First-principles data

Within ωB97X-D3(BJ), gaseous Si(CH3)2(N(CH3)2)(Si(OH)3) is found to have a dipole moment μ of 1.67 D.